{"formula": "zinc silicon nitride", "sg": "P3m1", "case": "uniaxially strained by +1% along [0001]", "xc": "hybrid DFT (HSE06)", "calculated Eg^dir [eV]": 1.812}